Calculated properties

| crystal | symmetry | method | remark | result | experimental value |
|---|---|---|---|---|---|
| cotunnite-type CaF2 | - | GGA-PBE | - | theoretical minimum direct energy gap 7.874 eV | CaF2 (fluorite, Fm-3m): smallest direct gap = 11.7 eV (single crystal, Γ15-Γ1 interband transition, above exciton peak, reflection spectra) |
| hexagonal CuNi3In2 | P-6m2 | MACE-MPA-0 (machine-learned potential) | without LO-TO splitting | ω_max(Γ) 238 cm^-1 | - |